Computed values

Y2Ir5InB2 in P4/mbm / r2SCAN / average Bader volume of Y 12.7 Å3 / average Bader volume of Ir 19.1 Å3 / average Bader volume of In 15.0 Å3 / average Bader volume of B 7.0 Å3
Hf6VAs2 in P-62m / r2SCAN (remark: metallic, and in good metals electrons carry most of the heat) / B/G 2.41 / longitudinal speed of sound 4.12 km s⁻¹ / transverse sound velocity 2.13 km s⁻¹ / average sound speed v_avg 2.39 km s⁻¹ / Debye temperature θD 265 K / minimum phonon thermal conductivity 0.65 W m-1 K-1
Ca2TeF2 in I4/mmm / r2SCAN / effective mass of conduction electrons within the a–b plane 0.77 m0
Mg2Ru5GaB2 in Pmc2_1 / r2SCAN / occupation n_2p per B atom 2.4 / centre of gravity of the occupied B 2p states with respect to the Fermi energy -4.20 eV
FePt4Cu3 in P4/mmm / r2SCAN / unscreened plasma frequency 5.72 eV / Fermi velocity vF (rms) 7.59 ×10⁵ m/s / ρ0λ product 12.2 ×10⁻¹⁶ Ω m² / smallest principal plasma frequency 5.31 eV / highest plasma frequency ωp in any direction 5.92 eV / best-axis ρλ 11.2 ×10⁻¹⁶ Ω m²
C10H18O4Pb in P-1 / r2SCAN+rVV10 / C45 -0.7 GPa / C46 1.1 GPa / C56 -0.3 GPa
Pd9Bi2Sb in P4/mmm / r2SCAN (remark: metallic, and in good metals electrons carry most of the heat) / B/G 5.33 / longitudinal speed of sound 3.84 km s⁻¹ / transverse sound velocity 1.49 km s⁻¹ / average sound speed v_avg 1.69 km s⁻¹ / Debye temperature θD 195 K / minimum phonon thermal conductivity 0.57 W m-1 K-1
CsYMgSe3 in P2_1/m / r2SCAN+rVV10 shifted to the HSE06 gap / photon energy hν at the 1 per micron onset of direct absorption 3.66 eV / calculated absorption edge offset above Eg 0.46 eV / photon energy hν at the 10 per micron onset of direct absorption 3.91 eV / linear absorption coefficient (direct transitions, 589 nm) 0.00 per μm / maximum theoretical PV efficiency for a 0.5-micrometer-thick absorber (direct absorption only) 0.6 %